Calculated properties

Q: What does DD-PBE0 on HSE06 geometries give for the Ta–Cl complex (Ta(Zr)–Cl(O)) in monoclinic zirconium oxide (q = 0, S = 1, 3-coordinate O site, mean O–Zr distance 2.09 Å, near-C1 symmetry)?
A: The net spin on all the Cl atoms is 0.06 electrons, the net spin on all the O atoms is 0.50 electrons, the net spin on all the Ta atoms is 1.18 electrons and the net spin on all the Zr atoms is 0.27 electrons.